Relaxed structures from a DFT study of the reaction Zr-O + NH3 → Zr-NH2 + H-O of one molecule with one Zr-O bond in amorphous ZrSiO4

They can include metastable forms, forms that only their symmetry keeps from distorting, and reference structures, such as a clean host or a free molecule. Many lattices were held, and may come from another functional. Learned potentials proposed many of the starting structures, and made any amorphous part.

A cell of the film with the gas or its products, at a minimum along the reaction's path (3 H, 1 N, 72 O, 18 Si and 18 Zr atoms), relaxed in r2SCAN+rVV10:
112
Lattice="11.027 0.1144 0.3811 0.112 11.259 0.0168 0.3667 0.0094 11.611" pbc="T T T"
Zr 6.979 9.569 0.379
Zr 1.819 8.291 0.485
Zr 9.689 7.501 0.593
Si 8.854 4.537 0.662
O 3.119 2.006 0.901
O 6.256 1.716 0.985
Zr 10.135 1.768 0.989
O 2.191 4.331 1.004
O 3.768 7.032 1.062
O 5.014 9.883 1.144
H 3.573 6.095 1.29
O 7.46 4.925 1.407
Zr 3.538 11.117 1.413
O 10.074 3.867 1.627
O 8.001 8.362 1.629
O 11.06 9.171 1.738
O 0.096 0.342 1.825
O 10.112 6.293 2.069
O 7.189 10.725 2.121
Si 7.052 1.076 2.21
O 2.778 9.488 2.241
N 1.373 6.97 2.268
O 5.14 4.411 2.446
Zr 0.477 4.942 2.378
O 8.584 1.583 2.499
Si 6.461 5.375 2.6
H 0.566 7.488 2.62
Zr 3.478 3.314 2.671
O 5.946 6.933 2.662
O 4.114 1.122 2.949
Zr 4.441 8.325 2.856
Si 10.927 10.275 2.917
H 2.093 7.16 2.96
O 1.289 2.952 3.079
O 9.373 10.258 3.448
O 2.629 4.984 3.548
Zr 7.678 8.959 3.711
O 6.542 1.413 3.774
O 7.414 5.194 3.937
O 5.486 9.528 3.929
O 0.709 9.883 3.95
O 8.949 7.482 4.066
Si 4.981 1.4 4.298
O 3.41 7.425 4.272
Zr 8.765 0.729 4.541
Si 0.898 2.251 4.51
O 10.132 5.069 4.459
Si 8.72 5.967 4.539
O 10.5 1.631 4.694
O 4.487 2.914 4.652
Si 2.914 5.975 4.803
O 2.174 1.31 4.882
O 7.491 10.48 5.275
O 6.793 8.008 5.446
O 1.419 6.126 5.464
Si 0.3 9.881 5.541
O 4.728 0.45 5.552
O 0.769 3.336 5.715
O 4.034 5.402 5.791
O 9.842 10.622 6.039
O 0.334 8.388 6.141
Zr 5.684 9.672 6.059
O 8.594 5.947 6.181
O 8.24 1.473 6.325
O 1.189 10.817 6.5
Zr 2.783 0.438 6.555
Zr 10.42 4.797 6.619
Zr 4.738 3.805 6.66
O 3.704 9.857 6.75
Si 1.024 7.077 6.775
O 6.638 3.374 6.893
Zr 7.346 7.275 7.321
Si 7.964 2.631 7.434
O 3.547 2.293 7.539
O 9.219 3.609 7.603
O 2.376 7.274 7.579
O 5.47 8.161 7.593
Zr 8.486 10.852 7.566
O 8.251 8.891 7.836
O 6.355 10.912 7.759
O 10.952 6.239 7.862
O 4.778 4.62 8.442
Zr 3.606 8.563 8.435
O 7.859 1.622 8.717
O 6.988 5.993 8.807
O 9.861 10.932 8.962
O 1.915 9.55 9.087
O 2.453 0.818 9.159
Si 3.601 2.005 9.156
Si 5.753 11.085 9.272
O 5.066 1.378 9.523
Si 5.955 4.975 9.501
O 4.545 10.115 9.485
Si 1.95 10.805 10.043
O 6.656 3.662 10.095
O 3.24 3.195 10.163
O 3.696 7.824 10.44
O 6.948 11.023 10.389
Si 9.963 10.755 10.533
Zr 7.437 2.006 10.718
O 5.226 5.649 10.8
O 0.891 7.436 11.04
O 11.466 11.242 10.973
O 9.364 9.338 11.054
Si 4.983 7.174 11.168
O 6.324 8.026 11.21
O 9.543 5.787 11.297
O 9.075 0.635 11.432
O 1.112 2.378 11.364
O 9.005 3.107 11.479
O 2.704 10.484 11.461
Si 2.539 3.029 11.63

A cell of the film after the reaction (3 H, 1 N, 72 O, 18 Si and 18 Zr atoms), relaxed in r2SCAN+rVV10:
112
Lattice="11.027 0.1144 0.3811 0.112 11.259 0.0168 0.3667 0.0094 11.611" pbc="T T T"
Zr 1.73 8.816 0.1
O 3.223 2.153 0.85
Zr 9.849 7.592 0.805
Si 8.738 4.545 0.878
O 4.718 6.755 0.932
O 6.066 1.508 1.049
O 5.04 9.605 0.973
Zr 10.036 1.758 1.107
O 2.101 4.318 1.075
H 4.66 5.812 1.206
H 2.415 6.439 1.231
Zr 3.834 11.239 1.241
O 7.963 8.27 1.517
N 2.376 7.389 1.603
O 7.416 5.021 1.675
O 9.925 3.864 1.866
O 11.119 9.123 1.855
O 7.104 10.57 2.118
O 10.934 0.387 2.248
O 10.839 6.451 2.182
H 1.563 7.431 2.22
O 2.845 9.882 2.159
Si 6.954 0.913 2.252
O 5.014 4.616 2.544
O 8.452 1.486 2.561
Zr 3.395 3.333 2.639
Zr 0.409 4.726 2.551
Zr 4.188 8.24 2.607
O 3.999 1.159 2.932
Si 6.392 5.476 2.851
O 6.05 7.072 3
Si 10.861 10.213 3.025
O 1.32 2.748 3.074
O 9.29 10.118 3.5
O 2.404 5.011 3.56
Zr 7.443 8.792 3.622
O 6.421 1.255 3.805
O 8.771 7.288 3.86
O 5.298 9.409 3.921
O 0.68 9.844 4.037
O 7.24 5.091 4.214
Si 4.854 1.312 4.296
O 3.327 7.447 4.251
Si 0.846 2.111 4.524
O 9.999 4.991 4.49
Zr 8.669 0.577 4.605
O 4.425 2.867 4.612
Si 8.606 5.905 4.634
O 10.422 1.523 4.726
Si 2.825 6.026 4.782
O 2.092 1.185 4.954
O 7.369 10.353 5.279
O 6.771 7.934 5.529
O 4.61 0.384 5.563
O 0.739 3.319 5.609
O 1.395 6.126 5.589
O 3.975 5.392 5.745
Zr 5.521 9.586 5.966
Si 11.298 9.931 6.011
O 9.76 10.439 6.055
O 8.664 6.043 6.257
O 0.314 8.341 6.275
Zr 4.8 3.767 6.442
O 8.222 1.266 6.473
O 6.679 3.286 6.565
Zr 10.45 4.791 6.625
O 1.075 10.786 6.63
Zr 2.697 0.422 6.665
Si 1.005 7.041 6.931
O 3.614 9.824 6.854
O 3.506 2.346 7.301
Si 7.924 2.6 7.354
O 9.222 3.536 7.427
Zr 7.218 7.176 7.351
O 5.383 8.103 7.635
Zr 8.406 10.577 7.558
O 2.323 7.296 7.78
O 6.335 10.892 7.757
O 10.965 6.148 7.985
O 8.246 8.675 8.016
O 6.766 5.462 8.373
Zr 3.611 8.604 8.536
O 4.77 3.813 8.561
O 7.625 2.041 8.836
O 2.47 0.994 8.928
Si 3.75 2.393 8.964
O 9.652 11.074 8.984
Si 5.723 11.178 9.251
Si 5.813 4.748 9.446
O 1.979 9.646 9.412
O 5.013 1.454 9.499
O 4.542 10.185 9.502
Si 1.973 11.148 9.98
O 3.006 3.248 10.13
O 4.891 5.896 10.1
O 6.907 11.115 10.39
Si 9.923 10.88 10.538
O 6.425 3.842 10.615
O 3.758 8.031 10.659
O 6.507 8.004 10.707
Zr 7.318 2.071 10.8
O 11.325 0.168 10.866
O 0.775 7.722 10.889
Si 5.129 7.22 10.97
O 9.436 9.45 11.12
O 2.745 10.998 11.417
O 9.024 0.736 11.458
O 1.029 2.393 11.545
Si 2.474 3.052 11.64
O 8.856 3.17 11.657
O 9.613 5.83 11.672
Zr 7.356 9.461 11.843

A cell of the film after the gas was taken out (72 O, 18 Si and 18 Zr atoms), relaxed in r2SCAN+rVV10:
108
Lattice="11.027 0.1144 0.3811 0.112 11.259 0.0168 0.3667 0.0094 11.611" pbc="T T T"
Zr 7.039 9.474 0.301
Si 8.862 4.494 0.739
O 3.25 2.075 0.816
Zr 9.989 7.594 0.815
O 6.29 1.597 0.914
O 3.679 7.36 0.933
Zr 10.171 1.708 0.979
O 2.144 4.271 0.982
O 5.135 9.973 1.015
O 0.332 8.999 1.376
Zr 3.714 11.223 1.368
O 7.486 4.876 1.492
O 8.105 8.311 1.559
O 10.064 3.835 1.721
O 0.089 0.283 1.799
O 2.833 9.625 2.11
O 7.291 10.64 2.108
Si 7.084 0.991 2.165
O 11.035 6.513 2.187
O 5.135 4.396 2.444
O 8.612 1.52 2.451
Zr 0.509 4.726 2.455
Zr 3.486 3.348 2.579
Si 6.427 5.372 2.62
O 5.933 6.926 2.609
Zr 4.318 8.28 2.737
O 4.117 1.218 2.939
Si 11.077 10.201 2.935
O 1.423 2.776 3.064
O 2.48 5.052 3.421
O 9.502 10.11 3.439
Zr 7.701 8.876 3.61
O 6.555 1.383 3.704
O 8.902 7.26 3.782
O 5.511 9.417 3.846
O 7.278 5.125 4.019
O 0.827 9.924 4.002
O 3.253 7.479 4.169
Si 5.013 1.444 4.281
O 10.027 4.918 4.401
Zr 8.813 0.648 4.477
Si 0.942 2.166 4.502
Si 8.649 5.864 4.512
O 10.512 1.63 4.658
O 4.508 2.936 4.676
Si 2.781 6.032 4.689
O 2.155 1.187 4.928
O 7.551 10.426 5.188
O 1.297 6.142 5.396
O 6.938 7.975 5.402
O 4.766 0.412 5.473
O 0.835 3.335 5.629
Si 0.347 9.882 5.574
O 3.888 5.423 5.683
Zr 5.74 9.625 5.929
O 9.915 10.697 6.046
O 8.647 5.964 6.149
O 8.177 1.446 6.221
O 11.208 8.482 6.491
Zr 2.865 0.391 6.552
Zr 4.736 3.914 6.618
Zr 10.45 4.763 6.552
O 1.285 10.675 6.617
Si 0.935 7.086 6.728
O 3.789 9.824 6.715
O 6.631 3.407 6.859
Si 7.949 2.611 7.335
Zr 7.417 7.257 7.318
O 3.665 2.309 7.472
O 9.238 3.555 7.484
O 2.297 7.382 7.479
O 5.507 8.064 7.457
Zr 8.504 10.856 7.533
O 6.372 10.882 7.677
O 10.936 6.19 7.845
O 8.271 8.897 7.835
Zr 3.711 8.475 8.328
O 4.808 4.718 8.424
O 7.888 1.61 8.637
O 7.042 5.998 8.835
O 2.509 0.771 8.947
O 9.895 10.902 8.925
Si 3.672 1.983 9.072
Si 5.811 11.012 9.21
O 4.63 10.005 9.425
O 5.086 1.293 9.502
Si 5.989 4.983 9.522
O 2.07 9.407 9.469
O 6.665 3.605 10.019
Si 2.02 10.904 10.009
O 3.225 3.142 10.074
O 3.837 7.593 10.182
O 7.049 10.963 10.281
Si 10.027 10.744 10.494
O 0.498 11.187 10.514
Zr 7.485 1.974 10.656
O 5.338 5.569 10.909
O 1.02 7.486 10.969
O 9.535 9.334 11.103
Si 4.999 7.104 11.215
O 6.359 7.97 11.177
O 9.136 0.647 11.368
O 1.142 2.339 11.354
O 2.841 10.802 11.399
O 9.026 3.132 11.465
Si 2.569 3.014 11.572
Zr 2.412 8.549 11.641
O 9.735 5.853 11.659

A cell of the film with the gas or its products, at a minimum along the reaction's path (3 H, 1 N, 72 O, 18 Si and 18 Zr atoms), relaxed in r2SCAN+rVV10:
112
Lattice="11.0825 0.2648 -0.0684 0.2659 10.9718 -0.0419 -0.0773 -0.031 11.6373" pbc="T T T"
Zr 0.403 10.86 0.006
O 0.714 8.304 0.361
O 9.769 4.11 0.659
O 6.462 7.793 0.727
O 4.649 3.534 0.849
Si 6.274 6.172 0.77
O 1.205 5.134 0.87
O 2.223 10.15 1.25
O 7.638 5.557 1.313
O 9.896 10.876 1.269
O 0.632 1.71 1.377
O 7.533 2.952 1.55
Zr 3.186 4.742 1.543
O 2.792 7.444 1.527
Si 1.685 8.61 1.609
O 4.294 0.48 1.658
Zr 5.778 2.011 1.723
Si 8.502 4.229 1.657
H 5.84 9.647 1.724
O 4.989 5.972 1.778
Si 3.323 10.78 2.327
Si 8.689 0.217 2.567
O 7.065 0.438 2.596
O 2.361 3.264 2.588
N 5.865 9.096 2.582
H 6.802 8.709 2.671
Si 1.335 2.067 2.845
O 0.804 8.894 2.91
O 9.054 4.53 3.181
Zr 4.359 7.386 3.206
O 3.497 9.421 3.291
H 5.625 9.829 3.252
O 2.227 0.779 3.367
O 9.247 1.486 3.384
O 5.251 2.829 3.447
O 2.999 5.734 3.465
O 9.717 7.143 3.63
O 0.486 4.964 3.7
O 8.93 9.916 3.668
Si 10.011 5.569 3.942
O 6.126 7.039 4.02
O 0.35 2.321 4.101
Zr 10.632 8.773 4.229
O 4.877 0.171 4.403
Si 1.722 5.647 4.477
Si 10.168 1.786 4.669
Zr 7.112 10.547 4.755
O 1.119 7.139 4.883
Zr 4.883 2.068 5.183
O 10.65 0.33 5.264
O 3.865 7.686 5.317
Zr 3.784 9.784 5.348
O 6.917 1.377 5.5
O 9.889 5.43 5.571
O 9.348 2.62 5.779
O 4.845 5.145 5.783
Zr 5.932 6.717 5.93
O 5.752 9.237 5.944
O 2.162 5.203 5.96
O 1.964 9.419 6.016
O 3.051 2.61 6.108
O 10.414 8.894 6.345
O 8.254 7.345 6.418
O 7.456 4.967 6.467
O 8.033 9.976 6.478
Si 8.818 5.804 6.685
O 3.999 0.391 6.821
Zr 7.637 2.897 6.811
Zr 1.924 7.349 6.815
O 5.593 2.989 6.867
Si 8.923 8.764 6.965
Zr 3.754 4.376 7.185
Zr 0.441 10.504 7.161
Si 2.952 1.531 7.383
O 1.483 0.939 7.564
O 0.453 6.351 7.706
O 5.645 7.366 7.84
O 3.213 6.336 7.989
Zr 5.633 9.466 8.05
O 9.777 0.571 8.213
O 9.289 5.606 8.229
O 1.25 8.849 8.355
O 3.729 9.458 8.489
O 3.408 2.477 8.611
O 8.486 2.772 8.594
O 8.896 8.667 8.552
Si 10.708 6.062 8.857
O 6.429 11.038 8.929
O 4.73 4.629 8.975
Si 9.24 1.559 9.383
Si 2.411 9.248 9.444
Zr 4.581 6.618 9.598
O 0.42 4.811 9.937
O 10.585 7.316 9.966
O 5.849 8.449 9.951
Si 9.611 8.662 10.007
O 2.835 7.872 10.255
O 10.344 10.026 10.295
O 1.897 10.472 10.329
Si 6.557 0.596 10.443
O 8.116 1.003 10.415
O 10.523 1.891 10.415
Zr 4.113 3.32 10.466
O 5.87 5.715 10.9
O 5.586 1.781 10.971
O 3.242 5.465 11.032
O 8.408 8.34 11.007
O 2.305 2.983 11.191
Zr 1.439 6.518 11.163
Si 6.854 8.734 11.185
Zr 0.344 3.31 11.541
O 6.717 10.328 11.493

A cell of the film with the gas or its products, at a minimum along the reaction's path (3 H, 1 N, 72 O, 18 Si and 18 Zr atoms), relaxed in r2SCAN+rVV10:
112
Lattice="11.0825 0.2648 -0.0684 0.2659 10.9718 -0.0419 -0.0773 -0.031 11.6373" pbc="T T T"
Zr 0.348 10.802 -0.005
O 0.638 8.355 0.427
O 4.651 3.539 0.74
O 9.724 4.26 0.659
Si 6.118 6.287 0.759
O 6.083 7.95 0.807
O 1.143 5.069 0.926
O 7.558 5.78 1.236
O 2.39 10.06 1.156
O 9.926 10.945 1.314
O 0.645 1.654 1.393
O 7.497 3.153 1.462
Zr 3.132 4.616 1.479
O 2.681 7.348 1.534
O 4.415 0.5 1.591
Zr 5.844 2.064 1.634
Si 8.427 4.447 1.607
Si 1.699 8.621 1.603
O 4.875 5.898 1.76
Si 3.503 10.689 2.22
H 6.195 9.468 2.332
H 7.77 9.078 2.43
Si 8.787 0.413 2.627
O 7.174 0.63 2.584
O 2.467 3.109 2.568
Si 1.432 1.925 2.838
O 1.01 8.985 2.996
N 6.91 9.124 2.97
O 8.902 4.786 3.147
O 3.88 9.318 3.123
Zr 4.12 7.186 3.237
H 6.684 8.149 3.226
O 2.31 0.586 3.297
O 9.393 1.721 3.336
O 5.284 2.935 3.326
O 2.867 5.593 3.485
O 9.75 7.354 3.614
O 0.351 4.955 3.684
O 9.124 10.174 3.761
Si 9.925 5.755 3.912
O 5.935 6.94 3.954
O 0.559 2.265 4.156
Zr 10.743 8.949 4.287
O 4.874 0.244 4.426
Si 1.594 5.548 4.521
Si 10.272 1.883 4.683
Zr 7.082 10.549 4.69
O 1.061 7.073 4.922
Zr 5 2.178 5.068
Zr 3.767 9.777 5.23
O 10.671 0.396 5.272
O 3.733 7.65 5.295
O 6.99 1.499 5.362
O 9.818 5.598 5.539
O 9.461 2.732 5.785
O 4.782 5.128 5.752
Zr 5.853 6.728 5.924
O 5.667 9.153 5.853
O 1.892 9.412 5.899
O 2.06 5.063 5.978
O 3.148 2.478 6.056
O 7.411 5.017 6.418
O 8.139 7.419 6.41
O 10.302 8.963 6.361
O 7.891 10.038 6.505
Zr 7.671 2.936 6.748
Si 8.742 5.893 6.668
O 5.628 3.011 6.85
Zr 1.882 7.35 6.814
O 4.005 0.197 6.911
Si 8.809 8.838 6.98
Zr 3.724 4.321 7.163
Zr 0.421 10.531 7.159
Si 3.013 1.435 7.345
O 1.516 0.914 7.534
O 0.448 6.358 7.792
O 5.608 7.38 7.825
O 3.193 6.305 7.905
Zr 5.507 9.496 7.981
O 9.767 0.559 8.237
O 9.222 5.664 8.2
O 1.132 8.849 8.294
O 3.598 9.256 8.432
O 3.425 2.414 8.568
O 8.491 2.781 8.551
O 8.767 8.692 8.568
Si 10.624 6.086 8.896
O 6.344 11.027 8.885
O 4.65 4.638 8.974
Si 9.2 1.568 9.373
Si 2.286 9.194 9.403
Zr 4.449 6.669 9.562
O 0.304 4.82 9.997
O 10.423 7.315 10.026
O 5.635 8.532 9.956
Si 9.406 8.634 10.058
O 2.645 7.823 10.241
O 1.798 10.446 10.26
Si 6.491 0.609 10.379
O 8.047 1.016 10.366
O 10.456 1.877 10.448
Zr 4.049 3.296 10.408
O 10.176 9.978 10.383
O 5.552 1.822 10.884
O 5.778 5.875 10.869
O 3.131 5.475 11.009
O 8.156 8.301 11.022
O 2.246 3.018 11.222
Zr 1.326 6.483 11.236
Si 6.613 8.796 11.214
O 6.634 10.394 11.472
Zr 0.263 3.281 11.589

A cell of the film after the reaction (3 H, 1 N, 72 O, 18 Si and 18 Zr atoms), relaxed in r2SCAN+rVV10:
112
Lattice="11.0825 0.2648 -0.0684 0.2659 10.9718 -0.0419 -0.0773 -0.031 11.6373" pbc="T T T"
Zr 0.374 10.817 -0.016
O 0.732 8.186 0.368
O 9.766 4.17 0.609
O 4.563 3.512 0.814
Si 6.293 6.253 0.761
O 1.233 5.076 0.858
O 6.235 7.916 0.856
O 2.282 10.053 1.139
O 9.889 10.903 1.219
O 7.736 5.776 1.253
O 0.623 1.685 1.371
O 7.49 3.178 1.521
O 2.845 7.347 1.527
Si 8.532 4.401 1.618
Zr 3.191 4.79 1.599
Si 1.741 8.516 1.582
Zr 5.837 2.118 1.667
O 4.358 0.462 1.782
O 5.065 5.886 1.776
Si 3.305 10.703 2.246
H 6.068 9.675 2.407
Si 8.698 0.266 2.52
O 7.091 0.535 2.505
O 2.371 3.233 2.566
Si 1.352 2.032 2.829
H 7.015 8.478 2.947
O 0.859 8.898 2.862
O 9.099 4.656 3.135
Zr 4.619 7.406 3.177
N 6.202 9.046 3.204
O 3.585 9.372 3.192
H 4.797 0.358 3.295
O 2.186 0.683 3.284
O 9.299 1.523 3.33
O 5.27 2.823 3.418
O 3.096 5.724 3.507
O 8.984 9.964 3.582
O 0.532 5.033 3.683
O 9.763 7.234 3.734
Si 10.061 5.647 3.954
O 0.404 2.274 4.123
O 6.24 6.675 4.053
Zr 10.696 8.905 4.231
O 4.827 0.261 4.299
Si 1.782 5.705 4.458
Si 10.206 1.726 4.643
Zr 7.127 10.425 4.675
O 1.2 7.205 4.848
O 10.927 11.187 5.144
Zr 4.917 2.184 5.227
O 4.068 7.675 5.224
Zr 3.817 9.738 5.27
O 6.87 1.348 5.446
O 9.931 5.38 5.569
O 9.4 2.499 5.799
O 4.815 4.977 5.801
Zr 5.925 6.541 5.946
O 3.013 2.69 6.043
O 2.117 5.259 5.976
O 2.022 9.39 6.018
O 5.755 9.406 6.032
O 8.195 9.871 6.29
O 7.477 4.851 6.425
O 8.269 7.243 6.447
O 10.506 8.777 6.383
O 3.918 0.458 6.661
Si 8.828 5.701 6.67
Zr 7.647 2.774 6.795
Zr 1.799 7.326 6.841
Si 8.973 8.662 6.94
O 5.622 2.925 6.96
Zr 0.438 10.471 7.15
Zr 3.65 4.383 7.232
Si 2.878 1.568 7.27
O 1.408 0.981 7.46
O 0.392 6.33 7.799
O 5.649 7.35 7.844
O 3.179 6.367 7.97
Zr 5.597 9.444 8.083
O 9.782 0.483 8.239
O 9.255 5.477 8.225
O 1.227 8.85 8.355
O 3.328 2.505 8.52
O 8.832 8.657 8.536
O 3.696 9.536 8.491
O 8.498 2.696 8.582
Si 10.613 6.005 8.913
O 6.432 11.038 8.898
O 4.691 4.631 8.986
Si 9.233 1.496 9.388
Si 2.394 9.247 9.438
Zr 4.556 6.621 9.597
O 0.392 4.777 9.958
O 10.413 7.233 10.027
O 5.71 8.481 10.013
Si 9.471 8.605 10.034
O 2.805 7.86 10.235
O 10.293 9.917 10.347
O 1.849 10.476 10.291
Si 6.528 0.613 10.415
O 8.101 0.964 10.425
O 10.503 1.835 10.423
Zr 4.042 3.295 10.438
O 5.578 1.826 10.919
O 5.924 5.836 10.881
O 3.242 5.431 11.017
O 8.226 8.346 11.015
O 2.239 2.872 11.058
Zr 1.42 6.45 11.128
Si 6.689 8.799 11.262
Zr 0.336 3.256 11.549
O 6.615 10.395 11.499
